Simulation summary

Compound, Space group, Method, Result
triclinic Sn2SiGeO8, P1, PBEsol, E_form -1.79 eV per atom
TiFeO3, R32, r2SCAN, magnetization M 0.80 μB/atom